Simulation summary

compound  case  functional  remark  result
H-passivated InP(001) 2×2 surface  reaction InCH3(g) → InCH3* (adsorption of a growth species), one H on each dimer, 1.39 nm² cell  r2SCAN+rVV10  -  change in the cell's outward dipole (with the molecule adsorbed, from the slab before adsorption) 0.00 e Å
clean (110) surface of GaP  reaction AsH3(g) → AsH2* + H* (dissociative adsorption; AsH2 goes to the Ga atom and H to the P atom) at two bonded surface atoms (bare Ga and bare P), computational cell spanning 1.25 nm^2  r2SCAN+rVV10  -  change in the cell's outward dipole (at the transition state, from the surface before the step) 0.21 e Å; change in the cell's outward dipole (with the products adsorbed, from the surface before the step) -0.04 e Å
Si(110), with one H on each top Si atom  etch step (*Si)(*SiH)SiCl2 + HCl(g) → (*SiH)SiCl3 + *SiH (HCl breaking the Si-Si back bond; once the site has reacted with 1 HCl), 1.25 nm² cell  r2SCAN+rVV10  -  change in the cell's outward dipole (at the transition state, from the surface before the step) 0.22 e Å; Hirshfeld charge of the reacting Cl atom (at the transition state) -0.04 e; Hirshfeld charge of the reacting H atom (at the transition state) 0.05 e; change in the cell's outward dipole (with the products adsorbed, from the surface before the step) -0.07 e Å
(2×1)-reconstructed Si0.5Ge0.5(100) surface with each dimer atom terminated by one hydrogen atom  etch step H2O2(g) → H2O (near the surface, with no covalent bond to it) + O (on the site's neighbour Si and a further Ge), with the surface's Si-Ge parted (the first reaction of H2O2 near the Si-Si back bond of (*Ge)(*GeH)(*Si)SiH), at a site with one Si that starts bonded to Si at 2.36, Si at 2.36, Si at 2.39 and Ge at 2.41 Å, 1.22 nm² cell  r2SCAN+rVV10  one random arrangement of the alloy  change in the cell's outward dipole (at the transition state, from the surface before the step) 0.08 e Å; Hirshfeld charge of the reacting Si atom (at the transition state) 0.05 e; change in the cell's outward dipole (with the products adsorbed, from the surface before the step) -0.01 e Å
α-cristobalite SiO2(101) with 4.9 F per nm²  etch step (*O)2SiF2 + CF2(g) → (*O)SiF2-CF2-*O (CF2 inserting into the Si-O back bond; once the site has reacted with 1 HF), 1.63 nm² cell  r2SCAN+rVV10  -  change in the cell's outward dipole (with the products adsorbed, from the surface before the step) -0.04 e Å
bare GaN(10-10)  etch step (*N)2(*NH)GaCl → the surface without it + GaCl(g) (GaCl leaving; once the site has reacted with 1 HCl), 0.99 nm² cell  r2SCAN+rVV10  it's only for a move to another site; the saddle covers only part of the step; the saddle may be that of another motion  change in the cell's outward dipole (at the transition state, from the surface before the step) 0.30 e Å
NH2/NH-terminated β-Si3N4(0001) (6.0 NH2/nm², 6.0 NH/nm²)  etch step (*N)2(*NH)Ge(NH2) + HF(g) → (*N)2(*NH)GeF + NH3(g) (HF replacing NH2; Ge in place of the reacting Si atom), lateral cell size: 1.50 nm²  r2SCAN+rVV10  the saddle covers only a later part of the step  change in the cell's outward dipole (at the transition state, from the surface before the step) -0.03 e Å
hydrogen-passivated Ge(100)-2×1 surface with one hydrogen atom on each dimer atom  etch step (*Ge)2(*GeH)GeH + H(g) → (*Ge)2GeH2 + *GeH• (H• breaking the Ge-Ge dimer bond), lateral cell size: 1.28 nm²  r2SCAN+rVV10  -  change in the cell's outward dipole (with the products adsorbed, from the surface before the step) -0.01 e Å
SiC (4H polytype, (0001) surface, one OH on every top Si)  etch step (*C)3Si(OH) + H2O(g) + H2O(g) → (*C)2Si(OH)2 + *CH + H2O(g) (H2O breaking the Si-C back bond, with a second H2O as the proton's relay), lateral cell size: 0.98 nm²  r2SCAN+rVV10  on the hexagonally stacked one of this polytype's two terraces  change in the cell's outward dipole (after the step, with any gaseous product gone, from the surface before the step) 0.01 e Å
bare (110)-oriented GaAs substrate  etch step HCl(g) → Cl (on 1 Ga) + H (on 1 As) (HCl splitting its H-Cl bond, starting over Ga and As), lateral cell size: 1.35 nm²  r2SCAN+rVV10  -  change in the cell's outward dipole (at the transition state, from the surface before the step) -0.12 e Å; change in the cell's outward dipole (with the products adsorbed, from the surface before the step) -0.18 e Å